DFT results

With rev-vdW-DF2//r²SCAN+rVV10, we obtain for the reaction O-AlMeCl* + H2O + H2O → O-AlCl(OH)* + CH4 + H2O (co-reactant's ligand exchange; following O-H* + AlMe2Cl → O-AlMeCl* + CH4; the grafted Al is bonded to one O and one OH of the surface) on α-cristobalite SiO2(101) with 4.9 Q3 silanols (single Si-OH) per nm² (1.63 nm² cell) (remark: not checked against measurements) a joint adsorption energy of the two molecules in the pre-reaction state, bound if negative of -1.60 eV, a ΔE_rxn from the separated reactants to the separated products of -0.69 eV, an energy of the separated products relative to the separated reactants, at the best site found of -1.50 eV, a ΔE_rxn from the separated reactants to the adsorbed products, prior to desorption of -2.30 eV and an overall ΔE for desorbing the two volatile by-products of 1.61 eV.
With HSE06-D3(BJ)//r²SCAN+rVV10, we obtain for the etch step (*Si)2SiF2 + HF(g) + HF(g) → (*Si)SiF3 + *SiH + HF(g) (HF breaking the Si-Si back bond, with a second HF as the proton's relay; once the site has reacted with 1 HF) on (2×1) Si(100) with H on every dimer atom, one each (1.18 nm² cell) (remark: not checked against measurements) a ΔEco-ads of the two molecules prior to reaction (negative means binding) of -0.60 eV.
With HSE06-D3(BJ)//r²SCAN+rVV10 with a ωB97M-V cluster correction, we obtain for the etch step (*N)2(*NH)SiF + HF(g) + H2O(g) → (*N)2SiF2···*NH2 + H2O(g) (HF adding across the Si-N back bond (to *NH), with H2O as the proton's relay) on (0001)-oriented β-Si3N4 covered by OH and NH species at respective areal densities of 6.0 and 6.0 per nm² (1.50 nm² cell) (remark: not checked against measurements; the surface is metastable, as it has a lower form) a pre-reaction coadsorption energy of the two molecules (negative values indicate binding) of -1.05 eV, a ΔE (separated reactants → separated products) of 0.32 eV, a ΔE (separated reactants → adsorbed products) of -0.12 eV and an E_des of the gaseous product of 0.45 eV.
With HSE06-D3(BJ)//r²SCAN+rVV10 with a CCSD(T) cluster correction, we obtain for the etch step (*Si)Si(OH)3 + H2O(g) + H2O(g) → *SiH + H2O(g) + Si(OH)4(g) (H2O breaking the last Si-Si back bond, with a second H2O as the proton's relay; once the site has reacted with 2 H2O) on Si0.5Ge0.5(100)-(2×1), with one H on each dimer atom (at the Si that starts bonded to O at 1.63, O at 1.64, O at 1.65 and Si at 2.36 Å, whose 2.36 Å bond breaks, 1.22 nm² cell) (remark: not checked against measurements; one random arrangement of the alloy) a pre-reaction coadsorption energy of the two molecules (negative values indicate binding) of -0.87 eV.
Calculations on the etch step (*Ge)(*GeH)2GeH + HF(g) + NH3(g) → (*Ge)(*GeH)2GeF + H2(g) + NH3(g) (HF replacing H, with NH3 as the proton's relay) on Ge(110) with a monolayer of H (one on each outermost Ge atom) (1.36 nm² cell) with RPBE//r²SCAN+rVV10 (remark: not checked against measurements) yield a pre-reaction coadsorption energy of the two molecules (negative values indicate binding) of -0.49 eV, a ΔE (separated reactants → separated products) of -0.34 eV, a ΔE (separated reactants → adsorbed products) of -0.33 eV and a ΔE for desorbing both volatile reaction products of -0.02 eV.